Compound & Space group & System & Functional & min. optical phonon freq. at Γ (imag. as negative) [cm⁻¹] \\
\hline
Cu$_{5}$Ga & Cmmm, no. 65 & +1% biaxial strain parallel to (001) & hybrid DFT (HSE06) & 123.3 \\
Rh$_{3}$PtGa$_{2}$ & P2/m, no. 10 & +2% biaxial strain parallel to (001) & MACE-MPA-0 (machine-learned potential) & 43.74 \\